Calculated properties

Nb₂ReTc (Fm3̄m) was studied in phonons alone in r2SCAN, at 300 K, where its mean free path of electrons at 300 K equals 38.0 nm.
Within r2SCAN+rVV10, NaAlS₂ (Pna2₁) (remark: without LO-TO splitting) is found to have a highest zone-center phonon frequency of 499 cm-1.
Within r2SCAN+rVV10, KCuAl2SeS3 (Ama2) is found to have a holes' distance to the next band at their edge of 0.96 eV, an electrons' least distance to the next band, among the states near their edge of 0.34 eV and a holes' least distance to the next band, among the states near their edge of 0.68 eV.
Within r2SCAN+U, In₃Cr₅O₁₂ (I2₁3) is found to have a mean electron effective mass of 1.97 m_e.
BaAgCoF₆ (F4̄3m) was studied in r2SCAN+U, of the electrons alone, at long wavelengths, where its refractive index equals 1.656 and its birefringence equals 0.000.
Within r2SCAN meta-GGA, TlC2O2 (C2/m) is found to have a volume of 17 Å³/atom.
Within r2SCAN, of the electrons alone, at long wavelengths, CsRb₂Ta(O₂)₄ (I4̄2m) is found to have a refractive index of 1.634 and a birefringence of 0.024.
W2TcAsSe5 (Cm) was studied in HSE06 hybrid DFT, where its theoretical least direct gap equals 1.59 eV.
Within r2SCAN meta-GGA, Na₂AgTaO₄ (P2/c) is found to have a bulk modulus of 75 GPa.
YMoSbO₆ (Pca2₁) was studied in GGA-PBEsol, where its net magnetic moment equals 0.0 μB/atom.
LiSrFe₄P₄ (P4/mmm) was studied in r2SCAN meta-GGA, where its largest atomic moment equals 1.61 μB, its magnetisation equals 0.00 T, its size of the spin polarisation at Fermi level equals 0.0 % and its lead of parallel spins over the best other order equals -73 meV per magnetic atom.
Within r2SCAN meta-GGA, CaRh2Sn (Fm-3m) is found to have a theoretical band gap of 0.0 eV.